| formula | space group | case | theory | remark | result | measured |
|---|---|---|---|---|---|---|
| PbZr11N16 | Pm, no. 6 | - | DFT (r2SCAN) | - | ρ 6.76 g/cc; cohesive energy 6.62 eV/atom | - |
| Cs24Sn7As2Te22Se | P1, no. 1 | non-spin-polarized | HSEsol | - | ρ 4.61 g/cc | - |
| MgBe4Se2S3 | Imm2, no. 44 | - | derived from a search for surface states (r2SCAN+rVV10) | may differ on a face or cut of like energy | bulk bandgap retention at the surface with a semilocal functional 97 % | - |
| LiAl2TaW2N6 | Cmcm, no. 63 | - | DD-RSH-CAM with spin-orbit coupling | - | theoretical E_g 1.10 eV | - |
| Mo3C2 | R-3c, no. 167 | - | DFT (r2SCAN) | - | heat of formation -0.07 eV/atom | Mo3C2 (phase not stated): formation enthalpy -64 kJ/mol, or -0.133 eV/atom |
| Li4Ca3Si2N6 | C2/m, no. 12 | - | r2SCAN+rVV10 | - | atomic volume 11.0 Å^3/atom | - |
| Y3AlO6 | Pnma, no. 62 | - | hybrid DFT (HSE06) | - | theoretical minimum direct band gap 5.99 eV; ρ 4.55 g/cc; energy relative to competing phases 51 meV per atom | - |
| CrTiMoO8 | P21/m | - | r2SCAN+rVV10 | - | atomic volume 13.7 Å^3/atom | - |